| crystal | case | functional | remark | result |
|---|---|---|---|---|
| amorphous HfO2 surface with an OH density of 6.7 nm⁻² | reaction Ge2H6 → Ge2H5* + H* (with the H going to the surface's O), 1.19 nm² surface unit cell | r2SCAN+rVV10 | this method missed its lab check on barriers; one patch of a glass that a learned potential made; other bonds change too | activation energy from the adsorbed state 0.65 eV; E_TS relative to the separated reactants 0.03 eV |
| clean (100) surface of TiN | reaction Ru(EtCp)(NC4H4) → C11H12NRu* + H* (by C-H scission, on the surface's metal atoms; Ru(EtCp)(NC4H4) = (ethylcyclopentadienyl)(pyrrolyl)ruthenium) at a full inhibitor layer of butanethiol (bound by BuSH → C4H9S* + ½ H2; 5.6 per nm²), 1.78 nm² surface unit cell | r2SCAN+rVV10 | not checked against measurements; a structure isn't fully relaxed; from a constrained structure, not a true saddle; its electronic state is in doubt; the inhibitors move aside, over an unknown barrier; the reference layer relaxed to a lower form | activation energy from the adsorbed state 6.33 eV |
| hydroxylated monoclinic ZrO2(-111), with 4.5 bridging OH per nm² | reaction O-H* + MoO2(acac)2 → O-MoO(OH)(acac)2* (MoO2(acac)2 = bis(acetylacetonato)dioxomolybdenum), 1.33 nm² cell | HSE06-D3(BJ)//r2SCAN+rVV10 | r2SCAN+rVV10 missed its lab check on barriers; crowded by its periodic images; includes a rearrangement of the surface | activation energy from the adsorbed state 1.53 eV |
| amorphous Si3N4 with 4.3 NH2 and 4.3 NH per nm² | reaction N-[C6H12BO2]* + Hf(NMe2)4 → N-Hf(NMe2)3* + [C6H12BO2]NMe2 (Hf(NMe2)4 = tetrakis(dimethylamido)hafnium) at a full inhibitor layer of pinacolborane (bound by HBpin + H* → BC6H12O2* + H2; 1.7 per nm²), less one molecule per cell,, 1.16 nm² cell | HSE06-D3(BJ)//r2SCAN+rVV10 | not checked against measurements; crowded by its periodic images; its edge-sharing tetrahedra may be unusually reactive; one patch of a glass that a learned potential made; the slab has a lower form | activation energy from the adsorbed state 2.54 eV |
| clean (0001) surface of cobalt | reaction CCTBA → C12H9Co2O6* + H* (by C-H scission; CCTBA = dicobalt hexacarbonyl tert-butylacetylene), 1.47 nm² surface unit cell | RPBE//r2SCAN+rVV10 | r2SCAN+rVV10 missed its lab check on barriers | activation energy from the adsorbed state 0.36 eV; E_TS relative to the separated reactants -0.28 eV |
| amorphous MoO3 with 4.1 OH/nm² (model of the native oxide on Mo) | reaction O-H* + Mo(C6H6)2 → O-Mo(C6H6)(C6H6·H)*, 1.46 nm² surface unit cell | HSE06-D3(BJ)//r2SCAN+rVV10 | r2SCAN+rVV10 missed its lab check on barriers; a higher saddle may lie on the way; a lower path may exist; a structure isn't fully relaxed; an unconfirmed saddle; one patch of a glass that a learned potential made | activation energy from the adsorbed state 1.47 eV; E_TS relative to the separated reactants -0.77 eV |
| clean C54-TiSi2(001) | reaction C6H6N* + H2O → aniline + OH* at a full inhibitor layer of aniline (bound by aniline → C6H6N* + H*; 4.5 per nm²), 1.57 nm² surface unit cell | RPBE//r2SCAN+rVV10 | r2SCAN+rVV10 missed its lab check on layers' densities and losses; a higher saddle may lie on the way; a lower path may exist; the saddle may be that of another motion; the slab has a lower form | activation energy from the adsorbed state 0.84 eV; E_TS relative to the separated reactants 0.81 eV |
| bare Si-Co-Si-terminated CoSi2(111) surface | reaction C4H9S* → C4H8 + SH* at a full inhibitor layer of butanethiol (bound by BuSH → C4H9S* + H*; 3.6 per nm²), 1.10 nm² surface unit cell | optB88-vdW//r2SCAN+rVV10 | r2SCAN+rVV10 missed its lab check on layers' densities and losses; a higher saddle may lie on the way; a structure isn't fully relaxed | reaction barrier 1.35 eV |